Simulation summary

orthorhombic NbTiO4(010) surface (space group Cmmm), thickness t = 3.4 Å | DFT-r2SCAN | surface formation energy 1.14 J m⁻²
trigonal CdHgSSe(11-20) surface (space group P3m1), thickness t = 6.5 Å | MACE-MPA-0+D3(BJ) (machine-learned potential) | surface formation energy 0.38 J m⁻²
trigonal LuCuNI(11-20) surface (space group P3m1), thickness t = 3.7 Å | PBE+D3(BJ) | surface formation energy 0.89 J m⁻²
tetragonal HfZr2N3(001) surface (space group I4/mmm), thickness t = 20.6 Å | DFT-PBE | surface formation energy 1.44 J m⁻²